Computed values

silicon [Fd-3m], [110] compression with full transverse and shear relaxation by r2SCAN meta-GGA => elastic strain energy per atom under a compressive strain of 0.8% 0.7 meV atom⁻¹, elastic strain energy per atom under a compressive strain of 2% 4.5 meV atom⁻¹, elastic strain energy per atom under a compressive strain of 4% 18.7 meV atom⁻¹, elastic strain energy per atom under a compressive strain of 6% 43.4 meV atom⁻¹, elastic strain energy per atom under a compressive strain of 8% 79.3 meV atom⁻¹, elastic strain energy per atom under a compressive strain of 10% 126.1 meV atom⁻¹
aluminum nitride [P63mc], periodically ordered alloy containing 1 B_Al per 6 Al lattice sites, wurtzite-type, uncharged Al5BN6 cell in space group P31m, under pure shear stress along [-12-10] on (10-10), remaining stresses relaxed by r2SCAN meta-GGA => elastic strain energy per atom at a shear strain of 1.4% 0.9 meV atom⁻¹, elastic strain energy per atom at a shear strain of 3.5% 5.4 meV atom⁻¹, elastic strain energy per atom at a shear strain of 7% 21.3 meV atom⁻¹, elastic strain energy per atom at a shear strain of 10.5% 46.8 meV atom⁻¹, elastic strain energy per atom at a shear strain of 14% 80.2 meV atom⁻¹, elastic strain energy per atom at a shear strain of 17.5% 119.7 meV atom⁻¹
GaN [P63mc], ordered alloy with Be on 1 of 8 Ga sites, wurtzite structure, neutral Ga7BeN8 cell of symmetry P3m1, in tension along [0001], other stresses relaxed by r2SCAN meta-GGA => energy relative to the unstrained structure at 9.7% tensile strain 97.1 meV atom⁻¹, energy relative to the unstrained structure at 10% tensile strain 101.0 meV atom⁻¹, energy relative to the unstrained structure at 12.5% tensile strain 142.2 meV atom⁻¹